Computed values

With r2SCAN ΔSCF on r2SCAN+rVV10 geometries, we obtain for a surface O atom (bonded to H and Zn; accepting an H bond from O; 0.2 Å above the adsorbate-free surface's top heavy atom) beside the adsorbed product of the step O-H* + SnBr4 → O-SnBr3* + HBr on hydroxyl-terminated wurtzite ZnO(0001) with bridging OH at a surface density of 5.6 nm⁻² (coverage 0.92 × 10¹⁴ cm⁻²) (remark: its lab check passed, but had no case like this; the slab has an unscreened polarization field; the product may have lower forms) a core-hole screening contribution to the O 1s BE shift relative to the substrate signal of 1.05 eV.